At the HSE06 with spin-orbit coupling level, Bi2WO6 in Aea2 shows a relative weight of the Rashba component in the HSE06 valence-band-edge spin texture of 7 %.
According to HSE06 with spin-orbit coupling, HgAlSbTe in Pmn2_1, #31 has a relative weight of the Rashba component in the HSE06 valence-band-edge spin texture of 56 %.